Simulation summary

Task: estimate the r²SCAN+rVV10 result for Ca<sub>2</sub>ThBrF<sub>5</sub> [R-3m, No. 166].
Answer: formation energy -3.7 eV atom⁻¹

Q: What does DFT (PBEsol) give for Hf2TiOs2Pd2 [I4/mmm]?
A: The formation energy is -0.7 eV atom⁻¹.